First-principles data

According to harmonic transition-state theory on r²SCAN+rVV10//rev-vdW-DF2, CHCHCHCHC* → CCHCHCHC* + H* on the Ni/Si-terminated NiSi(010) surface (lattice parameters b < a < c) (remark: the same calculation in rev-vdW-DF2 missed its lab check on barriers; the surface itself rearranges) has a log10 of the forward rate constant in s⁻¹ at 200 °C of 0.1, a log10 of the forward rate constant in s⁻¹ at 300 °C of 2.5, a log10 of the forward rate constant in s⁻¹ at 400 °C of 4.2 and a log10 of the reverse reaction rate per site in s⁻¹ at unit coverages and 300 °C of 8.2.